Simulation summary

formula, space group, theory, result
Ca2La3Ge5, Cmcm, r2SCAN, density 5.46 g/cm³; energy above competing phases 38 meV/atom; cohesive energy 4.39 eV/atom; states at Fermi level 0.40 per eV per atom
W2SiO6, Cm, r2SCAN+rVV10, density 7.73 g/cm³; energy above competing phases 64 meV/atom; cohesive energy 6.69 eV/atom
Ag3ZnO2, P6_3/mmc, r2SCAN, density 8.89 g/cm³; energy above competing phases 146 meV/atom; cohesive energy 3.11 eV/atom; states at Fermi level 0.36 per eV per atom
Nb5B3, P-1, r2SCAN, density 7.90 g/cm³; energy above competing phases 35 meV/atom; cohesive energy 6.97 eV/atom; states at Fermi level 0.49 per eV per atom
AcScHfO5, Fdd2, r2SCAN, density 7.85 g/cm³; cohesive energy 7.29 eV/atom
Al3C2N, P3m1, r2SCAN, density 3.02 g/cm³; energy above competing phases 99 meV/atom; cohesive energy 5.71 eV/atom
CoGaB, I4/mmm, r2SCAN, density 7.39 g/cm³; energy above competing phases 246 meV/atom; cohesive energy 4.55 eV/atom; states at Fermi level 0.34 per eV per atom
Cu3Si3B2, P-1, r2SCAN, density 4.79 g/cm³; energy above competing phases 124 meV/atom; cohesive energy 4.69 eV/atom; states at Fermi level 0.22 per eV per atom